DFT results

UPtSn (space group P-62m) by PBEsol+D3(BJ)-ATM → density of states within about 0.2 eV of the Fermi level 2.283 states/eV per atom, spin polarisation near the Fermi level 70.65 %, largest spin moment on one atom 2.144 μB